DFT results

aluminium thiophosphate in I4̄ | r2SCAN | computed band gap: 2.79 eV
MnTiTe₄ in P3̄m1, at p = 2 GPa | PBEsol+SOC | computed band gap: 0.00 eV
HfY₂As₃ in P3̄m1 | HSE06 | computed band gap: 0.00 eV
Rb2H2Te in C2/c, -0.8% biaxial strain in the (100) plane | r2SCAN | computed band gap: 3.33 eV